{"formula": "TcBa₂NaO₆", "sg": "Fm3̄m", "xc": "vdW-DF-cx", "theoretical density [g/cm³]": 5.84}